Compound, Symmetry, Case, Theory, Calculated band gap [eV]
Mg2C3, C2/m, -, HSEsol, 2.27
NbTaS, P2_1/m, "m/n superlattice, m = 2, n = 2", DFT-LDA, 0.00
MnP-type ZrTe, -, -, HSE06 hybrid DFT, 0.00
LuY, P-6m2, "m/n superlattice, m = 3, n = 3", LAK, 0.00